Simulation summary

With r²SCAN+SOC, we obtain for electrons in HoAgSn (P63mc) (remark: The undoped crystal's own electrons and holes change the coefficient by 10 μV/K or more up to 10²¹ per cm³ at 300 K, up to 10²¹ at 600 K and up to 10²¹ at 900 K, and the second set's often at heavier doping and lower temperature too. Those values hang on the overlap, and on giving electrons and holes the same relaxation time. r2SCAN can close a real gap. In the DFT code and without spin-orbit coupling, HSE06 gives these bands no gap) a thermopower at 600 K for a doping level of 1e+18 cm⁻³ of -25 μV K⁻¹, a thermopower at 600 K for a doping level of 1e+19 cm⁻³ of -25 μV K⁻¹, a thermopower at 600 K for a doping level of 1e+20 cm⁻³ of -25 μV K⁻¹ and a thermopower at 600 K for a doping level of 1e+21 cm⁻³ of -26 μV K⁻¹.

With HSE06+SOC, we obtain for electron transport in In7GaO12 (C2/c, #15) a thermopower at 600 K for a doping level of 1e+18 cm⁻³ of -392 μV K⁻¹, a thermopower at 600 K for a doping level of 1e+19 cm⁻³ of -203 μV K⁻¹ and a thermopower at 600 K for a doping level of 1e+20 cm⁻³ of -65 μV K⁻¹.

Calculations on electron transport in Ba2Ta2O7 (C2/m, #12) with HSE06+SOC yield a thermopower at 600 K for a doping level of 1e+18 cm⁻³ of -504 μV K⁻¹, a thermopower at 600 K for a doping level of 1e+19 cm⁻³ of -308 μV K⁻¹ and a thermopower at 600 K for a doping level of 1e+20 cm⁻³ of -131 μV K⁻¹.

With r²SCAN+SOC, we obtain for hole-type charge carriers in In2F3 (C2/m, #12) a thermopower at 600 K for a doping level of 1e+18 cm⁻³ of 618 μV K⁻¹, a thermopower at 600 K for a doping level of 1e+19 cm⁻³ of 421 μV K⁻¹, a thermopower at 600 K for a doping level of 1e+20 cm⁻³ of 229 μV K⁻¹ and a thermopower at 600 K for a doping level of 1e+21 cm⁻³ of 69 μV K⁻¹.

With r²SCAN+SOC, we obtain for hole-type charge carriers in Hg2CdTe2Se (Cmc21, #36) (remark: The undoped crystal's own electrons and holes change the coefficient by 10 μV/K or more up to 10¹⁹ per cm³ at 300 K, up to 10²⁰ at 600 K and up to 10²⁰ at 900 K, and the second set's often at heavier doping and lower temperature too. Those values, of which some even have their sign reversed, hang on the gap, and on giving electrons and holes the same relaxation time. r2SCAN can close a real gap. HSE06 gives these bands a gap of 0.25 eV) a thermopower at 600 K for a doping level of 1e+18 cm⁻³ of -70 μV K⁻¹, a thermopower at 600 K for a doping level of 1e+19 cm⁻³ of 45 μV K⁻¹, a thermopower at 600 K for a doping level of 1e+20 cm⁻³ of 175 μV K⁻¹ and a thermopower at 600 K for a doping level of 1e+21 cm⁻³ of 60 μV K⁻¹.

With HSE06+SOC, we obtain for hole-type charge carriers in KGeON (Pca21, #29) a thermopower at 600 K for a doping level of 1e+18 cm⁻³ of 744 μV K⁻¹, a thermopower at 600 K for a doping level of 1e+19 cm⁻³ of 546 μV K⁻¹, a thermopower at 600 K for a doping level of 1e+20 cm⁻³ of 349 μV K⁻¹ and a thermopower at 600 K for a doping level of 1e+21 cm⁻³ of 169 μV K⁻¹.

With HSE06+SOC, we obtain for electron transport in elpasolite dipotassium sodium hexafluoroaluminate a thermopower at 600 K for a doping level of 1e+18 cm⁻³ of -502 μV K⁻¹, a thermopower at 600 K for a doping level of 1e+19 cm⁻³ of -306 μV K⁻¹ and a thermopower at 600 K for a doping level of 1e+20 cm⁻³ of -130 μV K⁻¹.

With HSE06+SOC, we obtain for electron transport in MgCd2Te3 (Cc, #9) a thermopower at 600 K for a doping level of 1e+18 cm⁻³ of -331 μV K⁻¹, a thermopower at 600 K for a doping level of 1e+19 cm⁻³ of -152 μV K⁻¹ and a thermopower at 600 K for a doping level of 1e+20 cm⁻³ of -47 μV K⁻¹.

Calculations on electron transport in Ba3MgSi2O8 (P-3, #147) with r²SCAN+SOC yield a thermopower at 600 K for a doping level of 1e+18 cm⁻³ of -669 μV K⁻¹, a thermopower at 600 K for a doping level of 1e+19 cm⁻³ of -471 μV K⁻¹, a thermopower at 600 K for a doping level of 1e+20 cm⁻³ of -276 μV K⁻¹ and a thermopower at 600 K for a doping level of 1e+21 cm⁻³ of -99 μV K⁻¹.

With r²SCAN+SOC, we obtain for holes in Ba2Bi2O5 (P21/c) a thermopower at 600 K for a doping level of 1e+18 cm⁻³ of 701 μV K⁻¹, a thermopower at 600 K for a doping level of 1e+19 cm⁻³ of 504 μV K⁻¹, a thermopower at 600 K for a doping level of 1e+20 cm⁻³ of 310 μV K⁻¹ and a thermopower at 600 K for a doping level of 1e+21 cm⁻³ of 138 μV K⁻¹.

Calculations on electrons in wolframite-type InVO4 (P2/c) with r²SCAN+SOC yield a thermopower at 600 K for a doping level of 1e+18 cm⁻³ of -742 μV K⁻¹, a thermopower at 600 K for a doping level of 1e+19 cm⁻³ of -544 μV K⁻¹, a thermopower at 600 K for a doping level of 1e+20 cm⁻³ of -347 μV K⁻¹ and a thermopower at 600 K for a doping level of 1e+21 cm⁻³ of -162 μV K⁻¹.

With HSE06+SOC, we obtain for hole-type charge carriers in MgAl2GeN4 (I-42m, #121) a thermopower at 600 K for a doping level of 1e+18 cm⁻³ of 833 μV K⁻¹, a thermopower at 600 K for a doping level of 1e+19 cm⁻³ of 635 μV K⁻¹, a thermopower at 600 K for a doping level of 1e+20 cm⁻³ of 437 μV K⁻¹ and a thermopower at 600 K for a doping level of 1e+21 cm⁻³ of 245 μV K⁻¹.